RPBE predicts that a single Cu adatom on two layers of pseudomorphic Cu on Mo(110) (remark: the same calculation in r2SCAN+rVV10 missed its lab check on metal adatoms; the adatom is partly embedded, or the surface buckles under it; the added element's arrangement is assumed) has an E_ads (vs. isolated atom, negative = bound) of -2.486 eV.

RPBE gives a single Ta adatom on the Ru(101̄0) surface (remark: the same calculation in r2SCAN+rVV10 missed its lab check on metal adatoms; the program warned about an electronic state; the slab's magnetism may be an artefact) an E_ads (vs. isolated atom, negative = bound) of -7.421 eV.